Cu₂AuAsSe₄ (I-42m) by r²SCAN+D4 -> density of states within about 0.4 eV of the Fermi level 0.303 states/eV per atom
CaMo₂O₅ (P2₁/m), -1.5% biaxial strain parallel to (100) by DFT (LDA) -> density of states within about 0.4 eV of the Fermi level 0.432 states/eV per atom
ScAgIn (Pm) by DFT (PBEsol) (remark: doubtful: it relaxed to a cell whose proportions differ from the given one's by over 8%) -> density of states within about 0.4 eV of the Fermi level 0.698 states/eV per atom
TaNb2Au6 (R-3m) by DFT (PBEsol) -> density of states within about 0.4 eV of the Fermi level 0.344 states/eV per atom, shear modulus (Hill average) 76.14 GPa, Young's modulus (Hill average) 203.8 GPa, highest zone-centre vibration of the computed cell 189.7 cm⁻¹, energy of mixing from NbAu2 and TaAu2 in the P6/mmm structure -1.576 meV/atom, Poisson's ratio (Hill average) 0.339
HfIr3 (Pm-3m) by DFT (r2SCAN) -> density of states within about 0.4 eV of the Fermi level 0.674 states/eV per atom, shear modulus (Hill average) 169.4 GPa, Young's modulus (Hill average) 428.6 GPa, elastic constant C11 453.6 GPa, elastic constant C12 229.3 GPa, elastic constant C44 223.4 GPa
YRu₂GeSi (Fmm2) by HISS+SOC -> density of states within about 0.4 eV of the Fermi level 0.317 states/eV per atom
Ru₃HgSiGe (I4/mmm) by BEEF-vdW -> density of states within about 0.4 eV of the Fermi level 0.703 states/eV per atom
LuScGa₄S₈ (C2/m) by DFT (r2SCAN) -> density of states within about 0.4 eV of the Fermi level 0.296 states/eV per atom, shear modulus (Hill average) 26.94 GPa, Young's modulus (Hill average) 72.15 GPa, Poisson's ratio (Hill average) 0.339, longitudinal speed of sound in a polycrystal 5.044 km/s, transverse speed of sound in a polycrystal 2.490 km/s
CrNi5 (P4/mmm) by r²SCAN+rVV10 -> density of states within about 0.4 eV of the Fermi level 1.149 states/eV per atom, spin polarisation near the Fermi level -40.69 %, largest spin moment on one atom 0.833 μB
Y₃Zn₂CdIn₆ (C2/m) by SOGGA11 -> density of states within about 0.4 eV of the Fermi level 0.397 states/eV per atom
Hf₅TiS₆ (P-62m), +2% (0001) biaxial strain, out-of-plane dimension fixed by r²SCAN+SOC -> density of states within about 0.4 eV of the Fermi level 0.139 states/eV per atom, energy relative to the unstrained cell 13.95 meV/atom, mean in-plane stress, positive in tension 6.396 GPa
ordered Ba₀.₅Sr₀.₅NiSi (Imma) by BEEF-vdW -> density of states within about 0.4 eV of the Fermi level 0.721 states/eV per atom, energy of mixing from BaNiSi and SrNiSi in the P4/nmm structure -0.131 meV/atom